Computed values

- B4 C7 Re2 W7 in Pmm2, #25: DFT-r2SCAN volume 10.0 Å³/atom
- Re1 V2 in I4/mmm, #139: DFT-r2SCAN volume 13.5 Å³/atom
- As7 C1 Ge1 In7 S32 in P1, #1: r2SCAN+rVV10 volume 24.6 Å³/atom
- SbAs3Se6 in P21/m: r2SCAN+rVV10 volume 25.7 Å³/atom
- Na2 O9 Ti4 in P3̄c1, #165: r2SCAN+rVV10 volume 11.3 Å³/atom
- Li2CdSiTe3Se in Cm: HSE06+D3 volume 26.7 Å³/atom
- Co3 Cs8 Fe1 N14 Re1 W3 in P1, #1: DFT-r2SCAN volume 21.2 Å³/atom
- O6 Sn1 Ti2 in Imma, #74: r2SCAN+U volume 12.2 Å³/atom
- ordered Cs₀.₅Rb₀.₅LaThTiO₆ in P4̄, #81: DFT-r2SCAN volume 14.9 Å³/atom
- Gd₃O(CO₃)₃(OH) in P31c, #159: DFT-HSE06 volume 11.3 Å³/atom
- Pd1 Pt1 Si2 in P2₁/m, #11: DFT-r2SCAN volume 14.9 Å³/atom
- Pb2 Zr1 in P6₂22, #180: DFT-HSE06 volume 24.7 Å³/atom
- Bi2 C3 Hf1 Ta3 in P3m1, #156: r2SCAN+rVV10 volume 16.4 Å³/atom
- Mo3TeS5 in Cmc21: r2SCAN+rVV10 volume 19.5 Å³/atom
- La1 Na3 O3 in R3̄, #148: r2SCAN+rVV10 volume 15.4 Å³/atom
- Hf1 Nb2 Os2 Ta2 W12 in Cmmm, #65: DFT-r2SCAN volume 16.3 Å³/atom